{"formula": "Sr2BeSi2O7", "sg": "P-421m", "xc": "r²SCAN", "density [g/cm³]": 3.90, "energy above competing phases [meV/atom]": 2, "cohesive energy [eV/atom]": 6.27}
{"formula": "Ruddlesden–Popper NaNdTiO4", "sg": "P4/nmm", "xc": "r²SCAN", "density [g/cm³]": 5.14, "energy above competing phases [meV/atom]": -2}
{"formula": "VNiPt6", "sg": "Pm", "xc": "r²SCAN", "density [g/cm³]": 18.20, "energy above competing phases [meV/atom]": 63, "cohesive energy [eV/atom]": 5.69, "states at Fermi level [per eV per atom]": 0.81}
{"formula": "CsRb2BiV2O8", "sg": "P-3m1", "xc": "r²SCAN", "density [g/cm³]": 4.78, "energy above competing phases [meV/atom]": -8, "cohesive energy [eV/atom]": 4.91}
{"formula": "ReOs3B4", "sg": "P-6m2", "xc": "r²SCAN", "density [g/cm³]": 16.03, "energy above competing phases [meV/atom]": 20, "cohesive energy [eV/atom]": 7.37, "states at Fermi level [per eV per atom]": 0.26}
{"formula": "AgAuS2", "sg": "C2/m", "xc": "r²SCAN", "density [g/cm³]": 7.26, "energy above competing phases [meV/atom]": -6, "cohesive energy [eV/atom]": 3.17}
{"formula": "Ba2OsH6", "sg": "Fm-3m", "xc": "r²SCAN", "density [g/cm³]": 5.98, "cohesive energy [eV/atom]": 3.56}
{"formula": "DyIrSn", "sg": "P-62m", "xc": "r²SCAN", "density [g/cm³]": 12.50, "energy above competing phases [meV/atom]": -97, "states at Fermi level [per eV per atom]": 0.73}
{"formula": "NaAs4O6I", "sg": "P6/mmm", "xc": "r2SCAN+rVV10", "density [g/cm³]": 4.26, "energy above competing phases [meV/atom]": 26, "cohesive energy [eV/atom]": 3.98}
{"formula": "Cu5Ga", "sg": "Pmmn", "xc": "r²SCAN", "density [g/cm³]": 9.04, "energy above competing phases [meV/atom]": -4, "cohesive energy [eV/atom]": 3.79, "states at Fermi level [per eV per atom]": 0.27}
{"formula": "PrNiGe", "sg": "P4/nmm", "xc": "GGA-PBEsol", "density [g/cm³]": 7.69, "states at Fermi level [per eV per atom]": 0.99}
{"formula": "BN", "sg": "P63/mmc", "xc": "r2SCAN+D4", "density [g/cm³]": 2.16, "energy above competing phases [meV/atom]": 12, "observed": "density = 2.29 g/cm³ (hexagonal, specific gravity, displacement)"}
{"formula": "Ce(NH2)N", "sg": "P21", "case": "NM calculation", "xc": "r2SCAN+rVV10", "density [g/cm³]": 5.57, "cohesive energy [eV/atom]": 4.64}
{"formula": "cubic Laves phase Au2Pb", "xc": "r²SCAN", "density [g/cm³]": 15.35, "energy above competing phases [meV/atom]": 14, "cohesive energy [eV/atom]": 3.28, "states at Fermi level [per eV per atom]": 0.18}
{"formula": "KBr", "sg": "Pm-3m", "xc": "r²SCAN", "density [g/cm³]": 3.14, "energy above competing phases [meV/atom]": 52, "cohesive energy [eV/atom]": 3.03, "observed": "KBr (cubic, Fm-3m): density = 2.74 g/cm³ (single crystal, 298 K); KBr (rocksalt, Fm-3m): cohesive energy = 142.1 kcal/mol, or 3.081 eV per atom (single crystal, atomization enthalpy from heat of formation)"}
{"formula": "SrSiP2", "sg": "I-42d", "xc": "r²SCAN", "density [g/cm³]": 3.21, "cohesive energy [eV/atom]": 4.14}
{"formula": "ZnHTe", "sg": "P3m1", "xc": "r²SCAN", "density [g/cm³]": 5.38, "energy above competing phases [meV/atom]": 83, "cohesive energy [eV/atom]": 2.32}
{"formula": "Ca2Pd2Cd", "sg": "Immm", "xc": "r²SCAN", "density [g/cm³]": 5.95, "energy above competing phases [meV/atom]": -22, "cohesive energy [eV/atom]": 3.36, "states at Fermi level [per eV per atom]": 0.40}
{"formula": "Ba2WS4Cl2", "sg": "C2", "xc": "r2SCAN+rVV10", "density [g/cm³]": 3.96, "energy above competing phases [meV/atom]": 92, "cohesive energy [eV/atom]": 4.88}
{"formula": "LiCrVO4", "sg": "Imma", "xc": "r2SCAN+U", "density [g/cm³]": 4.09, "energy above competing phases [meV/atom]": 23}
{"formula": "CaLaTeI3", "sg": "P21/m", "xc": "r2SCAN+rVV10", "density [g/cm³]": 4.90, "energy above competing phases [meV/atom]": 31, "cohesive energy [eV/atom]": 4.03}
{"formula": "2H-SnS2", "sg": "P-3m1", "xc": "r2SCAN+rVV10", "density [g/cm³]": 4.39, "cohesive energy [eV/atom]": 3.73, "observed": "density = 4.5 g/cm³ (berndtite, synthetic), cohesive energy = 3.49 eV per atom (heats of formation)"}
{"formula": "Ag8Ge", "sg": "Cmcm", "xc": "r2SCAN+rVV10", "density [g/cm³]": 10.19, "energy above competing phases [meV/atom]": 53, "cohesive energy [eV/atom]": 3.22, "states at Fermi level [per eV per atom]": 0.26}
{"formula": "LaPt", "sg": "Cmcm", "xc": "r²SCAN", "density [g/cm³]": 10.97, "energy above competing phases [meV/atom]": -76, "cohesive energy [eV/atom]": 6.08, "states at Fermi level [per eV per atom]": 0.73}